According to r2SCAN meta-GGA, a sheet of Pt2SSe3 (space group Cm) (1 layer) (remark: doubtful) has an EA of 4.59 eV. According to r2SCAN+D4, a silicon atom occupying an aluminum lattice site in orthorhombic CaAl₂Se₄ (space group #66) (1 of 12 replaced) has a calculated maximum gap around the Fermi energy of 2.244 eV and a calculated HOMO-LUMO energy gap ΔEHL of 0.000 eV. At the GGA-PBEsol level, tetragonal SrRh₂Al₂ (space group #129) shows a density of states within about 0.2 eV of the Fermi energy of 0.445 states/eV per atom, a Voigt–Reuss–Hill shear modulus of 36.14 GPa, a VRH Young's modulus of 97.00 GPa, an elastic tensor component C11 of 158.2 GPa, an elastic tensor component C12 of 61.09 GPa and an elastic tensor component C13 of 86.61 GPa. According to PBEsol+DMFT, tetragonal SrCo₂GeP (space group #107) has a largest long-lived d-shell local moment in the paramagnetic state of 0.142 μB and a maximum instantaneous local moment of a d shell of 1.390 μB.